Formula  Symmetry  System  Method  Remark  ΔE_sub [eV]
chalcopyrite silver selenogallate  -  Mn substitutional on Ag (Mn_Ag), substituted fraction x = 1/8  DFT (LDA)  doubtful: it includes the strain energy of another functional's geometry  1.1
ordered Ge₀.₅Si₀.₅S₂  No. 82  Bi substitutional on Si (Bi_Si), substituted fraction x = 1/5  DFT-PBEsol  doubtful: it includes the strain energy of another functional's geometry  2.8
W3MoS8  P-6m2  Sc substituting for Mo, 1 in 4  SevenNet-l3i5+D3(BJ) (machine-learned potential)  -  -0.4
Si₅CGe₄  No. 160  Bi substitutional on Si (Bi_Si) (site 2 of 5), substituted fraction x = 1/15  DFT-PBEsol  -  1.5
Hf₅GaSn₃  No. 193  Sc substitutional on Hf (Sc_Hf) (8-fold site), substituted fraction x = 1/20  DFT-PBEsol  -  -0.1
NbMoS₂Se₂  No. 187  Cr substitutional on Mo (Cr_Mo), substituted fraction x = 1/4  rev-vdW-DF2  -  0.8
SmMn₂Si₂  No. 139  Ge substitutional on Si (Ge_Si), substituted fraction x = 1/10  MACE-MPA-0 (machine-learned potential)  -  0.3
MgZn₄SSe₄  No. 160  Bi substitutional on Zn (Bi_Zn) (site 2 of 4), substituted fraction x = 1/12  PET-OMat-S (machine-learned potential)  -  2.1
Sc3InGa2N6  Cm  Hg substituting for In, 1 in 4  DFT-r2SCAN  doubtful: it includes the strain energy of another functional's geometry  3.7
Bi₂Sb₄Te₉  No. 2  I substitutional on Te (I_Te) (site 3 of 5), substituted fraction x = 1/18  DFT (LDA)  doubtful: it includes the strain energy of another functional's geometry  -0.4
InPS₄  No. 82  Ge substitutional on P (Ge_P), substituted fraction x = 1/5  DFT (LDA)  -  1.2
CoNi3Si8  Pmmm  Cu substituting for Ni (site 1 of 2), 1 in 6  DFT-PBE  -  1.9
Zr₂Sn₂S₃Se₅  No. 1  P substitutional on Se (P_Se) (site 4 of 5), substituted fraction x = 1/10  DFT-r2SCAN  doubtful: it includes the strain energy of another functional's geometry  2.1
WMoSe₂Te₂  No. 156  Ta substitutional on W (Ta_W), substituted fraction x = 1/4  SevenNet-l3i5 (machine-learned potential)  doubtful: it includes the strain energy of another functional's geometry  -0.5
NaTh₃  No. 221  Y substitutional on Na (Y_Na), substituted fraction x = 1/8  DFT-PBEsol  -  -1.4
Cu₃Pt  No. 221  Ag substitutional on Cu (Ag_Cu), substituted fraction x = 1/24  MACE-MPA-0 (machine-learned potential)  -  0.5
GaAl4P5  Cm  As substituting for P (site 3 of 5), 1 in 15  optB88-vdW  doubtful: it includes the strain energy of another functional's geometry  0.3
nevskite (BiSe)  P-3m1  Pb substituting for Bi (site 1 of 3), 1 in 18  DFT (LDA)  doubtful: it includes the strain energy of another functional's geometry  0.4
InGaS3  R3c  Si substituting for Ga, 1 in 8  AM05  doubtful: it includes the strain energy of another functional's geometry  0.6
MgCu₃S₂Se₂  No. 156  Ag substitutional on Mg (Ag_Mg), substituted fraction x = 1/4  DFT-PBEsol  -  2.9
TiSnS₄  No. 156  vanadium substitutional on Sn, substituted fraction x = 1/4  PBE+D3(BJ)  doubtful  -0.7
Hf₂ZrSe₆  No. 164  S substitutional on Se (S_Se) (site 2 of 3), substituted fraction x = 1/24  DFT-PBE  doubtful: it includes the strain energy of another functional's geometry  -0.4
ScBiO₃  No. 161  Zr substitutional on Sc (Zr_Sc), substituted fraction x = 1/6  PET-OMat-S (machine-learned potential)  -  0.4
tetragonal tungsten silicide  -  Sn substitutional on Si (Sn_Si), substituted fraction x = 1/18  DFT-PBE  doubtful: it includes the strain energy of another functional's geometry  2.5
CsCd₄As₃  No. 123  Ba substitutional on Cs (Ba_Cs), substituted fraction x = 1/4  DFT-r2SCAN  -  -0.4
SnZrGe2Si2N8  Pm  Sb substituting for Ge (site 1 of 2), 1 in 6  r²SCAN+D3(BJ)  doubtful: it includes the strain energy of another functional's geometry  3.1
SiC  Cm  B substituting for Si (site 3 of 4), 1 in 16  MACE-MPA-0 (machine-learned potential)  -  0.9
CoCuSi₄  No. 166  Ni substitutional on Co (Ni_Co), substituted fraction x = 1/4  PET-OMat-S (machine-learned potential)  -  0.5
Li₃Cl₂Br  No. 156  Se substitutional on Br (Se_Br) (site 2 of 2), substituted fraction x = 1/8  DFT-PBE  -  2.9
ordered Mg₀.₂₅Zn₀.₇₅Te  No. 25  Sb substitutional on Zn (Sb_Zn) (site 2 of 2), substituted fraction x = 1/12  r²SCAN+rVV10  doubtful: it includes the strain energy of another functional's geometry  2.9
Ga₆As₅Sb  No. 146  Ge substitutional on Ga (Ge_Ga) (site 3 of 4), substituted fraction x = 1/12  r²SCAN+D3(BJ)  doubtful: it includes the strain energy of another functional's geometry  1.6
NiMg  No. 221  Au substitutional on Ni (Au_Ni), substituted fraction x = 1/16  DFT-PBEsol  -  -0.8